First-principles data

Task: estimate the HSE result for a defect pair of a Ca atom occupying a Ga lattice site and a Fe atom occupying a Ga lattice site in α-GaN (charge 0, spin 2, about Cs symmetry, nucleus: Ga with 4 N at 1.94 to 1.97 Å, 3.16 Å from the atom with the most spin, mean of 2 alike) (remark: the isotropic part lacks core polarization).
Answer: isotropic hyperfine parameter a(⁶⁹Ga) 10.1 MHz and anisotropic part (A∥ − a_iso)/2 of the ⁶⁹Ga hyperfine interaction 1.19 MHz